the reaction Ru(Me-amd)* → Ru(CH3NC(CH3)NCH2)* + H* on Ru(10-11), Me-amd: N,N'-dimethylacetamidinate
functional: rev-vdW-DF2
remark: this method missed its lab check
activation barrier relative to the adsorbed reactant: 0.60 eV

cyclo[C(CH2CH3)CH2CH2CH2CH]* → cyclo[C(CH2CH3)CH2CH2CHCH]* + H* on Ir(211)
functional: r²SCAN+rVV10//rev-vdW-DF2
remark: the same calculation in rev-vdW-DF2 missed its lab check
activation barrier relative to the adsorbed reactant: 0.24 eV
apparent activation barrier, referenced to the gas-phase reactant: -2.54 eV

reaction HiPr-amd* → iPr-amd* + H* on Co(0001), HiPr-amd: N,N'-diisopropylacetamidine, iPr-amd: N,N'-diisopropylacetamidinate
functional: RPBE//rev-vdW-DF2
remark: the reactant is unbound in this method, so this means little
activation barrier relative to the adsorbed reactant: 0.65 eV

the reaction star-C4* → CCC* + C* on Al/Ir-terminated IrAl(110), star-C4: three bare carbon atoms around a fourth
functional: RPBE//rev-vdW-DF2
activation barrier relative to the adsorbed reactant: 0.74 eV